Computed values

a (101̄1) grain boundary in Ru with C at interstitial site 2 and a vacancy at the compressed site was studied in PET-MAD (a learned potential), where its segregation energy per defect equals -0.813 eV, its boundary energy equals 1.16 J/m² and its excess volume equals 0.975 Å.
S hopping along Al(for Si⁴⁺)-O-Si⁴⁺ in amorphous SiO2, model B (across 2: Si-O-Si 117°) was studied in PET-MAD (a learned potential), where its energy change in the hop equals 0.0853 eV and its migration barrier equals 0.428 eV.
Within a tunnelling model on HSE06+SOC, P for Si in plane 4 (site 1, with 4 Si as neighbours) at a contact of amorphous Co0.50Si0.50 on Si, sample 2 is found to have a log10 of the contact resistivity in Ω cm² of -9.39.
Within HSE06 (CP2K, on a learned potential's structure), O hopping along Ge(for Si⁴⁺)-BH(for O)-Si⁴⁺ in amorphous SiO2, model C (across 46: Si-O-Si 162°) is found to have a formation energy relative to the atom in crystalline Si of 0.779 eV and an energy change in the hop of -1.70 eV.